intermetallic HfPtNiIn, thin (110)-oriented layer, about 9 Å thick, with gallium in place of the outermost indium by DFT (r2SCAN) -> electron work function 4.21 eV
La3Si2C2 (I4/mmm), (100)-oriented surface, film thickness 7.6 Å by DFT (r2SCAN) -> electron work function 3.08 eV
intermetallic WRu2 (I41/amd), (001)-oriented surface, film thickness 5.9 Å by hybrid DFT (HSE06) -> electron work function 4.98 eV
L10 PtHg, (110)-oriented surface, film thickness 8.4 Å by r2SCAN+rVV10 (remark: doubtful) -> electron work function 4.82 eV
intermetallic RhGa4 (P-421c), (110)-oriented surface, film thickness 10.5 Å by hybrid DFT (HSE06) -> electron work function 4.46 eV
TiRu5Al4 (P4/mmm), (110) surface, 8.5 Å film by DFT (r2SCAN) -> electron work function 4.70 eV
Ta3Te2 (tantalum telluride) (I4/mmm), two-dimensional (2D) nanosheet, 2L by rVV10 -> electron work function 3.83 eV
intermetallic YbHg2, thin (11-20)-oriented layer, about 10 Å thick, with silver in place of the outermost mercury by TASK -> electron work function 3.06 eV
PdNi4, (100) film, about 7 Å thick ({211} on the underlying cubic axes) by PBEsol+SOC -> electron work function 4.93 eV
intermetallic PtAgCu2 (P4/mmm), (110)-oriented surface, film thickness 7.9 Å by DFT (PBEsol) -> electron work function 4.93 eV
YTiNbIr2 (I-4m2), (100) surface, 4.3 Å film by rev-vdW-DF2 -> electron work function 4.07 eV
Mg4Pt2GaGe (magnesium platinum gallium germanide) (P-6m2), (11-20)-oriented surface, film thickness 8.7 Å by DFT (r2SCAN) -> electron work function 4.21 eV
intermetallic Sc4Cu2ZnAl (R-3m), (11-20)-oriented surface, film thickness 11.6 Å by hybrid DFT (HSE06) -> electron work function 3.83 eV
intermetallic Rh2In2Sn (P4/mbm), (100)-oriented surface, film thickness 3.5 Å by DFT (r2SCAN) -> electron work function 4.21 eV
intermetallic CaMgAu2 (P4/mmm), (110)-oriented surface, film thickness 9.7 Å by r2SCAN+SOC -> electron work function 3.23 eV
Pd6Ge2S (P-62m), (10-10)-oriented surface, film thickness 12.0 Å by r2SCAN+SOC -> electron work function 4.72 eV
MgInBi (F-43m), (110) surface, 5.0 Å film by DFT (PBEsol) (remark: doubtful) -> electron work function 3.74 eV
intermetallic MnNi2Zn (I4/mmm), (100)-oriented surface, film thickness 7.5 Å by hybrid DFT (HSE06) -> electron work function 4.28 eV
Sc3MoN4 (scandium molybdenum nitride) (P2/c), (110)-oriented surface, film thickness 7.9 Å by DFT (PBEsol) -> electron work function 2.61 eV
Nb5Al (Cmmm), (010) surface, 20.4 Å film by hybrid DFT (HSE06) -> electron work function 4.88 eV
Ni5GaSe2 (nickel gallium selenide), two-dimensional (2D) nanosheet by DFT (PBEsol) -> electron work function 4.72 eV
intermetallic MgRhPdZn (F-43m), (110)-oriented surface, film thickness 8.6 Å by DFT (r2SCAN) -> electron work function 4.36 eV
ScCl (scandium chloride) (R-3m), two-dimensional (2D) nanosheet, 3L by HSE06+D3(BJ) -> electron work function 4.32 eV
intermetallic AgAl (P21/m), (001)-oriented surface, film thickness 6.6 Å by DFT (PBEsol) (remark: doubtful) -> electron work function 4.36 eV
intermetallic TaRhCoZn (I-4m2), (100)-oriented surface, film thickness 4.0 Å by DFT (PBEsol) -> electron work function 4.75 eV
intermetallic Au3Ag8, thin (100)-oriented layer, ~9 Å thick ({510} of the parent cubic lattice), outermost Ag replaced by Pd by OFR2 -> electron work function 4.51 eV
intermetallic CrIr (Pmma), (100)-oriented surface, film thickness 12.5 Å by vdW-DF-cx -> electron work function 4.79 eV
MnCr2TaO8, (010) film, about 10 Å thick (on the ordered crystal's own axes) by DFT (PBEsol) (remark: not the ground state) -> electron work function 6.02 eV
Sc6In2O (Fm-3m), (111) surface, 10.3 Å film by DFT (r2SCAN) -> electron work function 3.90 eV
intermetallic MgYPt2, thin (110)-oriented layer, ≈7-Å-thick layer by HSE03+SOC (remark: doubtful) -> electron work function 3.82 eV
CoCu4Al5 (C2/m), (010) surface, 8.0 Å film by DFT (LDA) -> electron work function 4.85 eV
intermetallic Rh5Ni, thin (110)-oriented layer, ~8 Å thick ({100} of the parent cubic lattice), outermost Ni replaced by Co by hybrid DFT (HSE06) (remark: doubtful) -> electron work function 4.73 eV